Simulation summary

With r2SCAN ΔSCF on r2SCAN+rVV10 geometries, we obtain for a surface Ru atom (bonded to 9 Ru, and to Cl of the adsorbate; level with the adsorbate-free surface's top heavy atom; one of 5 alike) beside reacted SiMeCl3 (split into CH3Cl2Si (on Ru) and Cl (on Ru)) on clean Ru(0001) surface (coverage 0.99 per nm²) (remark: its lab check passed, but had no case like this; other products may be lower) a BE(Ru 3d5/2) relative to the Fermi edge with single-line experimental calibration of 279.74 eV, a ΔBE(Ru 3d5/2) vs. the substrate peak of -0.25 eV, a ΔBE_initial(Ru 3d5/2) vs. substrate peak of -0.20 eV and a screening component of the substrate-referenced ruthenium 3d5/2 binding-energy shift of -0.05 eV.